tetragonal LiZrGe [P4/nmm, No. 129]; DFT (r2SCAN); atomic volume 17.6 Å³ per atom
orthorhombic SmFe2Al [Pmma, No. 51]; DFT (r2SCAN); density 6.71 g/cm^3; energy above the lowest-energy combination of other phases 23 meV per atom; N(E_F) 0.45 per eV per atom
orthorhombic La2AlTe [Cmcm, No. 63]; r²SCAN+rVV10; G 30 GPa; modulus of elasticity 76 GPa
tetragonal BaBe2N2 [I4/mcm, No. 140]; DFT (r2SCAN); density 4.53 g/cm^3; energy above the lowest-energy combination of other phases -109 meV per atom; cohesive energy of the solid 4.99 eV per atom
AgGa2Te3I [P1], (100) surface; DFT (r2SCAN); surface energy per unit area 0.17 J/m2
rhombohedral Na2(BH4)F [R3m, No. 160]; DFT (r2SCAN); ΔE_f -0.94 eV per atom
monoclinic CaCoSi2 [P21/m, No. 11], (111) facet, NM calculation; DFT (r2SCAN); work function 3.80 eV
monoclinic Sr2CrO5 [C2/m, No. 12]; r²SCAN+U; ΔE_f -2.56 eV per atom
tetragonal Ti2FeRh5B2 [P4/mbm, No. 127]; DFT (r2SCAN); atomic volume 12.5 Å³ per atom
rhombohedral Ba2Sr(AsO4)2 [R-3m, No. 166]; hybrid DFT (HSE06); calculated band-gap energy 6.26 eV
rhombohedral TlDySe2 [R-3m, No. 166]; hybrid DFT (HSE06); modulus of elasticity (HSE06) 62 GPa; G_HSE06 25 GPa; B 41.5 GPa
monoclinic Al9Si2O16(BO3) [Cm, No. 8]; DFT (r2SCAN); G 87 GPa; modulus of elasticity 224 GPa